{"compound": "RbMn2AsTe", "space_group": "I4mm", "method": "r2SCAN+rVV10", "enthalpy of formation [eV/atom]": -0.77}
{"compound": "FeO(OH)", "space_group": "R3m", "method": "r²SCAN", "enthalpy of formation [eV/atom]": -1.38, "experiment": "FeO(OH) (α, goethite, Pnma): formation enthalpy = -133.6 kcal/mol"}
{"compound": "YCo2P2", "space_group": "I4/mmm", "method": "r²SCAN", "enthalpy of formation [eV/atom]": -1.03}
{"compound": "triclinic Li3IrO4 (lithium iridium oxide)", "space_group": "#2", "method": "PBE", "enthalpy of formation [eV/atom]": -1.48}
{"compound": "orthorhombic KAlS2 (potassium aluminum sulfide)", "space_group": "#19", "method": "r2SCAN+rVV10", "enthalpy of formation [eV/atom]": -1.48}
{"compound": "monoclinic TlCdO2Cl", "space_group": "#12", "method": "HSE06", "enthalpy of formation [eV/atom]": -0.83}
{"compound": "YMn2Ru4Si2", "space_group": "I4/mmm", "method": "r²SCAN", "enthalpy of formation [eV/atom]": -0.52}
{"compound": "monoclinic Rb2K2RhO4 (rubidium potassium rhodium oxide)", "space_group": "#12", "method": "r²SCAN", "enthalpy of formation [eV/atom]": -1.30}
{"compound": "Rb2FeTiO4", "space_group": "Fddd", "method": "r2SCAN+U", "enthalpy of formation [eV/atom]": -2.14}
{"compound": "orthorhombic CsAlTeSe", "space_group": "#71", "method": "r²SCAN", "enthalpy of formation [eV/atom]": -1.20}
{"compound": "orthorhombic BiVO4 (bismuth vanadium oxide)", "space_group": "#40", "method": "PBE", "enthalpy of formation [eV/atom]": -1.90}
{"compound": "tetragonal VPO4", "space_group": "#82", "method": "r2SCAN+U", "enthalpy of formation [eV/atom]": -2.46}
{"compound": "NaCrSiO4", "space_group": "Imma", "method": "r2SCAN+U", "enthalpy of formation [eV/atom]": -2.50}
{"compound": "TaWB2", "space_group": "P63/mmc", "method": "r²SCAN", "enthalpy of formation [eV/atom]": 0.03}
{"compound": "α-Sr2GeN2", "method": "r²SCAN", "enthalpy of formation [eV/atom]": -0.82}
{"compound": "orthorhombic Mg3W2B10 (magnesium tungsten boride)", "space_group": "#65", "method": "PBE", "enthalpy of formation [eV/atom]": -0.21}
{"compound": "cubic Cs2Te (cesium telluride)", "space_group": "#225", "method": "r²SCAN", "enthalpy of formation [eV/atom]": -1.24, "experiment": "Cs2Te (Pnma): formation enthalpy = -361.42 kJ/mol, or -1.2486 eV/atom (solution calorimetry)"}
{"compound": "K2Ti6O12S", "space_group": "C2/m", "method": "r2SCAN+rVV10", "enthalpy of formation [eV/atom]": -3.08}
{"compound": "triclinic Sr4Co3RhO12 (strontium cobalt rhodium oxide)", "space_group": "#1", "method": "r2SCAN+U", "enthalpy of formation [eV/atom]": -1.94}
{"compound": "CrB3P5", "space_group": "P3m1", "method": "r²SCAN", "enthalpy of formation [eV/atom]": -0.41}
{"compound": "tetragonal LaGaSi (lanthanum gallium silicide)", "space_group": "#109", "method": "PBE", "enthalpy of formation [eV/atom]": -0.72}
{"compound": "ramsdellite MnO2", "method": "r2SCAN+U", "enthalpy of formation [eV/atom]": -1.83, "experiment": "formation enthalpy = -520.1 kJ/mol, or -1.797 eV/atom (orthorhombic, 298 K)"}
{"compound": "Sr2YWO6", "space_group": "P21/c", "method": "r²SCAN", "enthalpy of formation [eV/atom]": -3.10}
{"compound": "Cr2AlC MAX phase", "space_group": "#194", "method": "PBE", "enthalpy of formation [eV/atom]": -0.18}